DFT results

GeSb2SeTe3, Pb-for-Sb substitution (site 2 of 2) in a sheet, biaxial ε∥ = +1%, doping level 1 in 8 by DFT-PBE (remark: doubtful: it includes the strain energy of another functional's geometry) → substitution energy -0.13 eV